Q: What does r2SCAN+D3(BJ) give for Al1 B2 N3 (space group Cmc2₁)?
A: The hole effective mass mh* harmonically averaged over directions is 0.672 mₑ and the ΔE_mix vs. P63mc AlN and P63mc BN is 159.6 meV/atom.